Simulation summary

A surface Hf atom (bonded to 6 O, and to Br of the adsorbate; 1.3 Å below the adsorbate-free surface's top heavy atom; one of 2 alike) beside reacted Br2 (split into Br (on Hf) and Br (on O)) on clean monoclinic HfO2(-111) surface (0.76 nm⁻² coverage) was studied in r2SCAN on r2SCAN+rVV10 geometries (remark: other products may be lower), where its atoms-in-molecules (AIM) charge on Hf in the ground state equals 2.60 e, its final-state partial charge on Hf from Bader analysis, including the charge of the core hole equals 2.70 e and its CLS_max − CLS_min for Hf 4f7/2 over like atoms (initial state) equals 0.18 eV. A Hf atom (bonded to 4 O, and to O of the surface) of intact adsorbed Hf(OEt)4 on amorphous SiO2 surface with OH at an areal density of 4.1 nm⁻² (0.34 nm⁻² coverage) was studied in r2SCAN on r2SCAN+rVV10 geometries (remark: one small patch, and a learned potential made the glass; the surface is metastable, as it has a lower form; at best metastable, as a reacted form is lower), where its atoms-in-molecules (AIM) charge on Hf in the ground state equals 2.58 e, its final-state partial charge on Hf from Bader analysis, including the charge of the core hole equals 2.72 e and its number of electrons gained by the adsorbate on core-hole formation from Bader analysis, which overestimates the charge transfer equals 0.11.